DFT results

An O interstitial defect in zinc-blende InP [F-43m] was studied in r²SCAN+rVV10, where its nearest-neighbor O-P distance (charge state 0) equals 1.60 Å.